When HfSnS2Se2 (space group P2/m) (-1.5% biaxial strain in the (100) plane) is calculated with PBE+D3(BJ), the longest Sn–neighbour distance in the first coordination sphere is 2.729 Å and the (100) out-of-plane strain is 2.095 %.
We ran PBE on a sheet of SbBiSeTe2 and found that its length of lattice vector a is 4.286 Å, its avg. NN distance r_NN is 3.037 Å and its distance between the outermost atomic planes is 7.192 Å.
When BiNaOTe (space group P4/nmm, tetragonal) is calculated with optB88-vdW (remark: doubtful: the gap is so narrow that the bands may be inverted), the effective mass of electrons is 0.17 m_e.
When LaVO₃ (lanthanum vanadium trioxide) (space group Imma, orthorhombic) is calculated with PBE, the magnetic moment is 0.4 Bohr magnetons per atom.
When B4 zinc monoxide is calculated with PBE, the ΔE (vs. P42/mnm phase) is -23.09 meV atom⁻¹.
When AlB₃N₃P (space group Pmm2, orthorhombic) is calculated with PBE+D3(BJ), the enthalpy of formation is -0.5 eV/atom.
We ran LDA on Mg2GeSnO6 (space group Cc) and found that its effective mass of electrons is 0.35 m_e.
We ran PBEsol on Ag₆S₂HCl (space group C2, monoclinic) (remark: doubtful) and found that its reciprocal of the direction-averaged inverse hole effective mass is 0.978 m_e.
When ZrMoCN (space group R3m) is calculated with MACE-MPA-0 (machine-learned potential), the enthalpy of formation is -0.7 eV/atom.
When Li2H6SeSO10 (space group P1) (+1.6% biaxial strain in the (010) plane) is calculated with PBEsol, the calculated minimum direct band gap is 4.066 eV.
When potassium lanthanum titanium oxide (KLaTi₂O₆) (space group Fm3̄m, cubic) is calculated with HSE06, the calculated band-gap energy is 3.2 eV.
When NaAuSe (space group Cmme) is calculated with PBE, the softest optical mode frequency at q = 0 (negative if unstable) is -87.95 cm^-1.